Calculated properties

Compound & Space group & Case & expt. & Method & Remark & Result \\
\hline
ordered Zr0.25Ti0.75O2 & P2/m, no. 10 & biaxially strained by +1.5% in the (100) plane & - & DFT-PBE & - & directionally averaged hole effective mass (harmonic mean) 2.305 m₀; energy relative to the unstrained structure 4.575 meV per atom; avg. in-plane stress (+ = tension) 4.523 GPa \\
cubic CdS & F-43m, no. 216 & biaxially strained by -3% in the (111) plane & unstrained CdS (P63mc): hole mass = 0.8 m_e (300 K) & DFT-PBE & - & directionally averaged hole effective mass (harmonic mean) 0.297 m₀; energy relative to the unstrained structure 14.15 meV per atom; avg. in-plane stress (+ = tension) -2.881 GPa \\
LiLaTe2O8 & I-4 & - & - & DFT-PBE & doubtful & directionally averaged hole effective mass (harmonic mean) 3.694 m₀ \\
TaTiLaO6 & Pna21, no. 33 & biaxially strained by -2.25% in the (001) plane & - & DFT-PBE & doubtful & directionally averaged hole effective mass (harmonic mean) 2.027 m₀; energy relative to the unstrained structure 13.39 meV per atom \\
InBPSb & R3m, no. 160 & P = 3 GPa & - & DFT-PBE & - & directionally averaged hole effective mass (harmonic mean) 0.176 m₀ \\
monoclinic HfO2 & P21/c & +1.5% uniaxial strain along [010] & - & vdW-DF-cx & - & directionally averaged hole effective mass (harmonic mean) 2.401 m₀ \\
SnPbK2F6 & P4/mmm, no. 123 & - & - & DFT-r2SCAN & - & directionally averaged hole effective mass (harmonic mean) 0.300 m₀ \\
ordered Sn0.5Si0.5O2 & C2221, no. 20 & - & - & LAK & - & directionally averaged hole effective mass (harmonic mean) 3.917 m₀ \\
WTiO5 & I4mm, no. 107 & - & - & DFT-r2SCAN & doubtful & directionally averaged hole effective mass (harmonic mean) 1.452 m₀ \\
AlCd2AgS4 & Pmn21, no. 31 & - & - & DFT-PBE & - & directionally averaged hole effective mass (harmonic mean) 0.590 m₀ \\
Bi2Sb4Se6Te3 & - & ultrathin sheet, +2.4% in-plane biaxial strain & - & DFT-PBE & - & directionally averaged hole effective mass (harmonic mean) 0.984 m₀; energy relative to the unstrained structure 8.461 meV per atom; mean in-plane stress (σxx + σyy)/2 (negative in compression) 1.755 N/m \\
Zn7S6Se & Imm2, no. 44 & - & - & DFT-r2SCAN & - & directionally averaged hole effective mass (harmonic mean) 0.456 m₀ \\
ordered Ba0.5Sr0.5ZrO3 & Cmcm, no. 63 & ε_biax = +1.6% in the (001) plane, all other strains zero & - & mBJ & doubtful & directionally averaged hole effective mass (harmonic mean) 3.663 m₀ \\
Ge2CO2 & I-4m2, no. 119 & - & - & DFT (LDA) & - & directionally averaged hole effective mass (harmonic mean) 0.651 m₀; Hill shear modulus 60.63 GPa; Hill-averaged Young's modulus 144.9 GPa; elastic constant C11 360.4 GPa; elastic constant C12 5.61 GPa \\
Be2CsBO3F2 & R32, no. 155 & - & - & DFT-PBEsol & doubtful & directionally averaged hole effective mass (harmonic mean) 2.524 m₀ \\
MnTiO3 & Imma & - & - & DFT-PBE & not the ground state; doubtful & directionally averaged hole effective mass (harmonic mean) 1.831 m₀ \\
ordered Si0.5Ge0.5 & R3m, no. 160 & biaxially strained by +1% in the (11-20) plane & - & DFT-PBE & - & directionally averaged hole effective mass (harmonic mean) 0.100 m₀; energy relative to the unstrained structure 2.320 meV per atom; avg. in-plane stress (+ = tension) 1.681 GPa \\
NbPb2ScO6 & Amm2, no. 38 & - & - & DFT-PBEsol & - & directionally averaged hole effective mass (harmonic mean) 0.573 m₀ \\
Ta3LaO9 & C2/m, no. 12 & +1.6% [001] uniaxial strain, lateral dimensions fixed & - & DFT-PBEsol & doubtful & directionally averaged hole effective mass (harmonic mean) 1.596 m₀ \\
In2B3Al3N8 & Pm, no. 6 & - & - & DFT-PBE & - & directionally averaged hole effective mass (harmonic mean) 0.723 m₀ \\
BaMg2Bi2 & P-3m1 & - & - & DFT-PBEsol & - & directionally averaged hole effective mass (harmonic mean) 0.113 m₀ \\
Na6AsPS4Se4 & P1, no. 1 & - & - & PBEsol+D3(BJ) & - & directionally averaged hole effective mass (harmonic mean) 0.836 m₀ \\
Al2BiYO6 & R32, no. 155 & - & - & DFT-PBE & - & directionally averaged hole effective mass (harmonic mean) 1.293 m₀ \\
orthorhombic Ti2La2O7 & Cmc21, no. 36 & - & - & PBE+U & doubtful & directionally averaged hole effective mass (harmonic mean) 3.964 m₀ \\